Computed values

HSE06 on r2SCAN geometries run on amorphous indium zinc oxide with an atomic In:Zn ratio of 1:1, O atom (bonded to 2 In and 2 Zn; 3.86 Å from the defect) at interstitial H (charge +1; as a hydroxyl; nearest metals In at 2.6 Å, In at 2.7 Å, In at 2.7 Å, In at 2.8 Å and In at 2.9 Å) (remark: such values missed their lab check; a learned potential made the glass) finished: C_Q(¹⁷O) = -1.55 MHz
LAK on r2SCAN geometries run on amorphous indium gallium oxide with an atomic In:Ga ratio of 1:5, O atom (bonded to 3 Ga; 3.14 Å from the defect) at an O vacancy with one H 4.1 Å away (charge +1; as H on metal; the missing O was bonded to 3 Ga; the metals nearest to the vacant site are Ga at 2.2 Å, Ga at 2.6 Å, Ga at 2.9 Å, Ga at 3.1 Å and Ga at 3.1 Å) (remark: such values missed their lab check; a learned potential made the glass) finished: C_Q(¹⁷O) = 4.69 MHz
LAK on r2SCAN geometries run on amorphous gallium zinc oxide with an atomic Ga:Zn ratio of 1:2, O atom (bonded to 1 Ga and 3 Zn at 1.88 to 2.10 Å), defect-free quenched configuration #7 (remark: such values missed their lab check; a learned potential made the glass) finished: C_Q(¹⁷O) = -2.25 MHz
DFT-r2SCAN run on amorphous gallium zinc oxide with an atomic Ga:Zn ratio of 1:1, O atom (bonded to 2 Ga and 2 Zn; to 1 Ga and 2 Zn without the defect; 3.63 Å from the defect) at interstitial H (charge -1; as a hydroxyl; nearest metals Zn at 2.4 Å, Zn at 2.4 Å, Zn at 2.5 Å, Zn at 2.6 Å and Ga at 2.7 Å) (remark: such values missed their lab check; a learned potential made the glass; metals trap two of the electrons; includes a lasting rearrangement of the glass) finished: C_Q(¹⁷O) = 1.61 MHz, quadrupolar asymmetry = 0.55